Simulation summary

the reaction (MeCp)* + O* → cyclo[C(CH2)CHCHCHCH]* + OH* on Ru(0001)
functional: rev-vdW-DF2
TS C···H distance (bond cleavage): 1.38 angstrom
r(H···O) of the newly forming bond in the transition structure: 1.35 angstrom
imaginary frequency of the transition state (magnitude, rigid slab): 1369 1/cm
Bader charge on the adsorbate in the transition state (net): -1.06 e
zero-point vibrational energy correction to the forward reaction barrier: -0.14 eV

dissociation of adsorbed CH3CH2CH2C into adsorbed CH3CH2CHC and H on Ir(211)
functional: rev-vdW-DF2
TS C···H distance (bond cleavage): 1.46 angstrom
imaginary frequency of the transition state (magnitude, rigid slab): 661 1/cm
Bader charge on the adsorbate in the transition state (net): -0.24 e
zero-point vibrational energy correction to the forward reaction barrier: -0.12 eV

CH3N(CH)CH2CN(CH3)CH3* + O* → CH3N(C)CH2CN(CH3)CH3* + OH* on Ni(111)
functional: rev-vdW-DF2
remark: a lower path, on which other bonds change too, may exist
TS C···H distance (bond cleavage): 1.38 angstrom
r(H···O) of the newly forming bond in the transition structure: 1.31 angstrom
imaginary frequency of the transition state (magnitude, rigid slab): 1578 1/cm
Bader charge on the adsorbate in the transition state (net): -1.27 e
zero-point vibrational energy correction to the forward reaction barrier: -0.17 eV

CH3CH2CH(ads) → CH3CH2C(ads) + H(ads) on Si-terminated tetragonal MoSi2(112)
functional: rev-vdW-DF2
TS C···H distance (bond cleavage): 1.66 angstrom
imaginary frequency of the transition state (magnitude, rigid slab): 844 1/cm
Bader charge on the adsorbate in the transition state (net): -1.58 e
zero-point vibrational energy correction to the forward reaction barrier: -0.15 eV

reaction RhCp(CO)2* → Rh(cyclo[CCHCHCHCH])(CO)2* + H* on Rh(111) precovered with 1.9 (Cp) per nm², 1.57 nm² cell
functional: rev-vdW-DF2
TS C···H distance (bond cleavage): 1.54 angstrom
imaginary frequency of the transition state (magnitude, rigid slab): 770 1/cm
Bader charge on the adsorbate in the transition state (net): -0.54 e
zero-point vibrational energy correction to the forward reaction barrier: -0.17 eV

decomposition of CH3CH2CH3* into CH3CH2CH2* and H* over Ni/Si-terminated NiSi(010) (lattice constants ordered b < a < c)
functional: rev-vdW-DF2
TS C···H distance (bond cleavage): 1.81 angstrom
imaginary frequency of the transition state (magnitude, rigid slab): 623 1/cm
Bader charge on the adsorbate in the transition state (net): -0.18 e
zero-point vibrational energy correction to the forward reaction barrier: -0.14 eV

dissociation of adsorbed CH3CCH into adsorbed CH3CC and H on Mo(321)
functional: rev-vdW-DF2
TS C···H distance (bond cleavage): 1.52 angstrom
imaginary frequency of the transition state (magnitude, rigid slab): 1006 1/cm
Bader charge on the adsorbate in the transition state (net): -1.44 e
zero-point vibrational energy correction to the forward reaction barrier: -0.15 eV

HCO* → CO* + H* on the Si-terminated NbSi2(10-12) surface
functional: rev-vdW-DF2
remark: the surface itself rearranges
TS C···H distance (bond cleavage): 1.63 angstrom
imaginary frequency of the transition state (magnitude, rigid slab): 1020 1/cm
Bader charge on the adsorbate in the transition state (net): -1.59 e
zero-point vibrational energy correction to the forward reaction barrier: -0.16 eV